Simulation summary

Q: What does N12 give for the (100) facet of LaAuInGa₂ (space group Imm2) (8.7 Å thick film)?
A: The surface energy is 1.0 J/m2.

Task: estimate the HSE06 hybrid DFT result for Sb at the Ge position (site 4 of 6) in SnGe₁₁ (space group C2) (substitution level 1/22) (remark: doubtful: it includes the strain energy of another functional's geometry).
Answer: substitution energy 0.6 eV